* Ir4Sb4TeS3 (space group R3), on the lattice of Ir4Bi4TeS3: MS-B86bl CBM effective mass 0.56 m₀
* C16H48Ge4Ga2P2 (space group P-1, #2): rVV10 CBM effective mass 0.48 m₀
* BeCdHgSe3 (space group P3m1, #156), (0001) in-plane biaxial strain of +1%: GLLB-SC CBM effective mass 0.09 m₀
* CO2 (space group P6222): GLLB-SC CBM effective mass 1.41 m₀
* C2F6Hg2O6S2 (space group P-1), at 6 GPa: mBJ (remark: doubtful) CBM effective mass 7.73 m₀
* SnSi5N8 (space group Pm, #6), sheared by +6.75% between the [010] and [001] axes: MGGAC CBM effective mass 0.54 m₀
* GeHfO4 (space group Amm2, #38): r²SCAN CBM effective mass 0.66 m₀
* Hf4SnS9Se (space group P3m1, #156): r2SCAN+D3(BJ) CBM effective mass 0.57 m₀